With LC-ωPBE-D3(BJ)/SMD//B3LYP-D4, we obtain for Hf-N cleavage by F⁻(aq) in Hf(OH)<sub>3</sub>-NH<sub>2</sub> (oxidized Hf nitride surface, cluster model) (3 extra explicit H2O, [etchant] = 1 M, incoming ligand coordinates to the metal first) (remark: this method missed its lab check; includes the metal's uptake of water; the metal may hold too few waters) a Gibbs free energy of the reactant complex relative to the separated reactants at 25 °C of -103.5 kJ mol⁻¹, a Gibbs energy of activation Δ‡G for TS1 measured from the isolated reactants (formation of the Hf-F bond, 25 °C) of -71.0 kJ mol⁻¹, a free energy at 25 °C of the intermediate with the bond unbroken and a new non-aqua ligand on the metal centre, relative to the isolated reactants of -140.2 kJ mol⁻¹, a Gibbs free energy of TS2 (Hf–N bond cleavage) relative to the separated reactants at 25 °C of -91.8 kJ mol⁻¹ and a Gibbs free energy of the product complex relative to the separated reactants at 25 °C of -124.1 kJ mol⁻¹.

Calculations on one Cr atom on free-standing monolayer InSe with one Se vacancy in the upper face with HSE06+rVV10 on r²SCAN+rVV10 geometries (remark: not checked against measurements) yield an out-of-plane migration barrier through the layer, starting at the deepest site of 1.02 eV.